Computed values

[PBEsol] IrRh3, slab model of the (111) surface, t ≈ 11 Å, outermost Ir atoms replaced with Sb: density of electronic states g(E) within roughly 0.2 eV on either side of the Fermi level = 1.284 states/eV per atom
[HSE06] Ta5W4Zn, slab model of the (101) surface, approx. thickness: 13 Å, orientation: {510} (parent cubic basis), substitution: V for outermost Ta: density of electronic states g(E) within roughly 0.2 eV on either side of the Fermi level = 0.504 states/eV per atom, spin polarisation of the electronic states near the Fermi level = 10.37 %, maximum local spin moment = 2.268 μ_B
[HISS] Sc2AsSe(11-20) surface in R-3m, 5.7 Å thin film: density of electronic states g(E) within roughly 0.2 eV on either side of the Fermi level = 0.317 states/eV per atom
[TM] TaVMo in P4/nmm: density of electronic states g(E) within roughly 0.2 eV on either side of the Fermi level = 1.085 states/eV per atom
[r²SCAN+rVV10] TaNi4Al5 in P4/mmm, (110) surface, 8.0 Å film (remark: doubtful): density of electronic states g(E) within roughly 0.2 eV on either side of the Fermi level = 0.582 states/eV per atom
[HSE06] CaPtAs in P-6m2, (11-20) surface, 4.2 Å film: density of electronic states g(E) within roughly 0.2 eV on either side of the Fermi level = 0.444 states/eV per atom
[OFR2] cadmium(II) oxide in P6_3/mmc: density of electronic states g(E) within roughly 0.2 eV on either side of the Fermi level = 0.160 states/eV per atom, average vF = 1.686 10⁵ m/s
[HSE06] Mo3GeSi5 in Imm2: density of electronic states g(E) within roughly 0.2 eV on either side of the Fermi level = 0.053 states/eV per atom
[HSE06] Sc4Zr5 in I4/mmm, (101) surface, 8.1 Å film: density of electronic states g(E) within roughly 0.2 eV on either side of the Fermi level = 0.841 states/eV per atom
[PBEsol] TiSi in Cmmm: density of electronic states g(E) within roughly 0.2 eV on either side of the Fermi level = 0.542 states/eV per atom, average vF = 4.387 10⁵ m/s
[OFR2] La2PdAl2 in C2/m: density of electronic states g(E) within roughly 0.2 eV on either side of the Fermi level = 0.807 states/eV per atom
[r2SCAN] Sc2NS in P6_3/mmc: density of electronic states g(E) within roughly 0.2 eV on either side of the Fermi level = 0.398 states/eV per atom
[HSE06] V5Mo7 in C2/m, (100) surface, 6.5 Å film: density of electronic states g(E) within roughly 0.2 eV on either side of the Fermi level = 0.852 states/eV per atom
[PBEsol] CoNiCu2(11-20) surface in P-6m2, 3.7 Å thin film: density of electronic states g(E) within roughly 0.2 eV on either side of the Fermi level = 0.965 states/eV per atom, spin polarisation of the electronic states near the Fermi level = -58.08 %, maximum local spin moment = 1.933 μ_B
[r²SCAN+D3(BJ)] V2CS2 in P-3m1, sheet, 1 layer: density of electronic states g(E) within roughly 0.2 eV on either side of the Fermi level = 0.327 states/eV per atom
[optB88-vdW] Ca2Pt2In(100) surface in C2/c, 14.5 Å thin film: density of electronic states g(E) within roughly 0.2 eV on either side of the Fermi level = 0.482 states/eV per atom
[r2SCAN] Cu5Sn(100) surface in Cmmm, 5.7 Å thin film: density of electronic states g(E) within roughly 0.2 eV on either side of the Fermi level = 0.350 states/eV per atom
[r2SCAN] CaMg2Cu2 in Cmc2_1 (remark: doubtful): density of electronic states g(E) within roughly 0.2 eV on either side of the Fermi level = 0.437 states/eV per atom
[r²SCAN+rVV10] FeCu2Al4(101) surface in I4/mmm, 3.8 Å thin film: density of electronic states g(E) within roughly 0.2 eV on either side of the Fermi level = 0.495 states/eV per atom
[BEEF-vdW] Sc5SnTe5(010) surface in C2/m, 8.7 Å thin film: density of electronic states g(E) within roughly 0.2 eV on either side of the Fermi level = 0.413 states/eV per atom
[HISS] PtSn2(010) surface in P2_1/c, 13.1 Å thin film: density of electronic states g(E) within roughly 0.2 eV on either side of the Fermi level = 0.308 states/eV per atom
[LDA] Sc3PTe(010) surface in P2_1/m, 7.8 Å thin film: density of electronic states g(E) within roughly 0.2 eV on either side of the Fermi level = 1.113 states/eV per atom
[r²SCAN-L] Pd8AuIn2(001) surface in C2/m, 18.1 Å thin film: density of electronic states g(E) within roughly 0.2 eV on either side of the Fermi level = 0.564 states/eV per atom
[r2SCAN] MgRh2Al(110) surface in P4/mmm, 8.5 Å thin film: density of electronic states g(E) within roughly 0.2 eV on either side of the Fermi level = 0.503 states/eV per atom
[HSEsol] Ta3W2Ru(110) surface in P4/mmm, 4.5 Å thin film (remark: doubtful): density of electronic states g(E) within roughly 0.2 eV on either side of the Fermi level = 0.821 states/eV per atom
[LDA] chromium mononitride in I4/m: density of electronic states g(E) within roughly 0.2 eV on either side of the Fermi level = 0.820 states/eV per atom
[PBEsol] Sc3Zr2Co2, slab model of the (001) surface, ~15 Å thick, indexed on the ordered crystal's axes, outermost Sc replaced by Lu: density of electronic states g(E) within roughly 0.2 eV on either side of the Fermi level = 1.286 states/eV per atom
[r²SCAN+SOC] Au3Cu2Ge(110) surface in P4/mmm, 4.4 Å thin film (remark: doubtful): density of electronic states g(E) within roughly 0.2 eV on either side of the Fermi level = 0.315 states/eV per atom
[SCAN+rVV10] TiCoPtGa(100) surface in I-4m2, 7.7 Å thin film: density of electronic states g(E) within roughly 0.2 eV on either side of the Fermi level = 0.629 states/eV per atom
[LDA] Hf3Si(111) surface in Pm-3m, 12.2 Å thin film: density of electronic states g(E) within roughly 0.2 eV on either side of the Fermi level = 1.044 states/eV per atom
[HSE06] Nb6Mo5Al(001) surface in Immm, 6.8 Å thin film: density of electronic states g(E) within roughly 0.2 eV on either side of the Fermi level = 0.795 states/eV per atom
[rVV10] ZrSeTe in Cm, 2D slab, thickness 1 layer: density of electronic states g(E) within roughly 0.2 eV on either side of the Fermi level = 0.232 states/eV per atom